Simulation summary

When FeMn2Zn (No. 123) is calculated with DFT-r2SCAN, the cell volume per atom is 14 Å^3/atom.